Computed values

When K3NaTeSO8 in P3m1 is calculated with MACE-MPA-0 (machine-learned potential) (remark: doubtful: the cell and its end members may not have kept one structure), the enthalpy of mixing ΔH_mix from the P-3m1 end members K₃NaS₂O₈ and K₃NaTe₂O₈ is 24.19 meV/atom.